DFT results

ordered Sn0.5Si0.5O2 (I4_1md) by rigid-ion Morse (force field) (remark: doubtful: the cell and its end members may not have kept one structure) => ΔE_mix vs. P42/mnm SnO2 and P42/mnm SiO2 109 meV atom⁻¹
(110) B2 TiOs surface (Pm-3m), 6.5 Å thick film by DFT (PBEsol) => workfunction 4.81 eV